We ran DD-PBE0 on HSE06 geometries on the point defect Ta_{Si} in beta-Si₃N₄ (spin-1/2 center with charge 0, near-Cs symmetry) and found that its spin population summed over all N atoms is 0.24 electrons, its spin population summed over all Si atoms is 0.14 electrons and its spin population summed over all Ta atoms is 0.62 electrons.

When the point defect Sn_{Si} in sinoite (Si₂N₂O) (defect charge -1, electron spin 1/2, point symmetry ~C1) is calculated with HSE (remark: this charge is never the stable one), the spin population summed over all N atoms is 0.29 electrons, the spin population summed over all O atoms is 0.23 electrons, the spin population summed over all Si atoms is 0.03 electrons and the spin population summed over all Sn atoms is 0.44 electrons.